Simulation summary

| Crystal | Symmetry | Theory | Result | lab value |
|---|---|---|---|---|
| Cu2BeSnTe4 | I-42m | r²SCAN+rVV10 | mass density 5.97 g/cc; decomposition energy (negative if stable) 24 meV/atom; cohesive energy 3.42 eV atom⁻¹ | - |
| NaCl-type magnesium selenide | - | r²SCAN+rVV10 | mass density 4.23 g/cc; decomposition energy (negative if stable) -719 meV/atom; cohesive energy 3.73 eV atom⁻¹ | density 4.21 g/cm³ (rock salt); MgSe (phase not stated): cohesive energy 662 kJ/mol, or 3.43 eV per atom (heats of formation) |
| ordered Ta2.5Nb2.5W | C2/m | DFT (r2SCAN) | mass density 13.65 g/cc; decomposition energy (negative if stable) 8 meV/atom; cohesive energy 7.36 eV atom⁻¹; total density of states (TDOS) at E_F 1.07 per eV per atom | - |
| BaInAlTe4 | P4/nbm | DFT (r2SCAN) | mass density 4.90 g/cc; decomposition energy (negative if stable) 0 meV/atom; cohesive energy 3.48 eV atom⁻¹ | - |
| Mg3Nb2O8 | R-3m | DFT (r2SCAN) | mass density 4.13 g/cc; decomposition energy (negative if stable) 79 meV/atom; cohesive energy 6.05 eV atom⁻¹ | - |
| In2SbP | P-4m2 | r²SCAN+rVV10 | mass density 5.32 g/cc; decomposition energy (negative if stable) 51 meV/atom; cohesive energy 3.13 eV atom⁻¹ | - |
| ordered Hf0.5Ti0.5W2 | F-43m | DFT (PBEsol) | mass density 15.29 g/cc; decomposition energy (negative if stable) 71 meV/atom; total density of states (TDOS) at E_F 0.42 per eV per atom | - |
| Ru2WSi | P4/mmm | DFT (r2SCAN) | mass density 12.77 g/cc; decomposition energy (negative if stable) -5 meV/atom; cohesive energy 6.67 eV atom⁻¹; total density of states (TDOS) at E_F 0.50 per eV per atom | - |
| MgBe2Se3 | Cmc2_1 | DFT (r2SCAN) | mass density 3.89 g/cc; decomposition energy (negative if stable) 33 meV/atom; cohesive energy 3.90 eV atom⁻¹ | - |
| LaRuGe | P4/nmm | DFT (r2SCAN) | mass density 7.79 g/cc; decomposition energy (negative if stable) -23 meV/atom; cohesive energy 5.45 eV atom⁻¹; total density of states (TDOS) at E_F 0.81 per eV per atom | - |
| ScBC | Cmcm | r²SCAN+rVV10 | mass density 3.50 g/cc; decomposition energy (negative if stable) 81 meV/atom; cohesive energy 6.72 eV atom⁻¹; total density of states (TDOS) at E_F 0.17 per eV per atom | - |
| Ba3V2O3S4 | P63 | DFT (r2SCAN) | mass density 4.27 g/cc; decomposition energy (negative if stable) -26 meV/atom; cohesive energy 5.40 eV atom⁻¹ | - |
| WIr2 | Immm | DFT (r2SCAN) | mass density 21.43 g/cc; decomposition energy (negative if stable) 129 meV/atom; cohesive energy 7.64 eV atom⁻¹; total density of states (TDOS) at E_F 0.70 per eV per atom | - |
| Y4TlS2 | Cmcm | DFT (r2SCAN) | mass density 5.89 g/cc; decomposition energy (negative if stable) 2 meV/atom; cohesive energy 5.00 eV atom⁻¹; total density of states (TDOS) at E_F 0.61 per eV per atom | - |
| AgCoPO4 | P-1 | r²SCAN+U | mass density 5.30 g/cc; decomposition energy (negative if stable) -7 meV/atom | - |
| LaP5 | P21/m | DFT (r2SCAN) | mass density 3.72 g/cc; decomposition energy (negative if stable) -14 meV/atom; cohesive energy 4.18 eV atom⁻¹ | - |